Computed values

NH2/NH-terminated β-Si3N4(0001) (6.0 and 6.0 nm⁻², respectively), etch step (*N)2(*NH)SiF + HF(g) + NH3(g) → (*N)2SiF2···*NH2 + NH3(g) (HF adding across the Si-N back bond (to *NH), with NH3 as the proton's relay), 1.50 nm² cell by RPBE//r²SCAN+rVV10 (remark: not checked against measurements) -> pre-reaction coadsorption energy of both molecules, negative when bound -0.53 eV, net reaction energy including product desorption, relative to the separated reactants 0.68 eV, ΔE from separated reactants to adsorbed products, prior to desorption 0.56 eV, reaction energy of the product desorption step 0.12 eV